Calculated properties

| Compound | Symmetry | expt. | Theory | Result |
|---|---|---|---|---|
| Cl5 Pb1 Y1 | Cc | - | r2SCAN+rVV10 | calculated density 4.63 g cm⁻³; energy relative to competing phases 12 meV atom⁻¹; cohesive energy E_c 4.16 eV atom⁻¹ |
| Ca1 H2 O2 | C2/c | Ca1 H2 O2 (P-3m1): density = 2.2 g/cm³ (relative density), cohesive energy = 2097.9 kJ/mol, or 4.3487 eV per atom (298.15 K, enthalpy of atomisation at 298 K) | r2SCAN+rVV10 | calculated density 2.59 g cm⁻³; energy relative to competing phases 13 meV atom⁻¹; cohesive energy E_c 4.56 eV atom⁻¹ |
| As2 Be3 | Ia-3 | - | DFT (r2SCAN) | calculated density 3.95 g cm⁻³; energy relative to competing phases 31 meV atom⁻¹; cohesive energy E_c 3.57 eV atom⁻¹ |
| Zr3Te3S2 | R-3m | - | DFT (r2SCAN) | calculated density 5.61 g cm⁻³; energy relative to competing phases 56 meV atom⁻¹; cohesive energy E_c 5.08 eV atom⁻¹; Fermi-level density of states 0.25 per eV per atom |